At the PET-OMat-S (machine-learned potential) level, Cd₃Sn₃S₄Se₂ in P3m1, no. 156 shows an incompressibility of 56 GPa.
According to PET-OMAD-S (machine-learned potential), MgLa2GeO6 in R-3 (at 15 GPa) (remark: without LO-TO splitting) has an ω_max(Γ) of 780 cm^-1.
According to DFT-PBEsol, Ga₃BN₂P₂ in P-4m2, no. 115 has a C33 of 226.8 GPa, a C44 of 118.5 GPa, a Poisson's ratio (Voigt–Reuss–Hill average) of 0.240, an empirical Vickers hardness estimate of 13.86 GPa, an aggregate compressional wave velocity VP of 7.458 km s⁻¹ and a vt (polycrystal) of 4.363 km s⁻¹.
At the DFT-PBEsol level, Ir₄Ni in R-3m, no. 166 (-3% biaxial strain in the (0001) plane, other dimensions held) shows a density of electronic states g(E) within roughly 0.2 eV on either side of the Fermi level of 1.096 states/eV per atom, a strain energy per atom of 74.83 meV atom⁻¹ and a mean in-plane stress (negative in compression) of -32.50 GPa.